Computed values

orthorhombic TaNiTe5 (Cmcm)
functional: r2SCAN+rVV10
electron occupation of the 5p subshell per tellurium atom: 4.2
EF-referenced center of mass of the occupied Te 5p partial DOS: -3.19 eV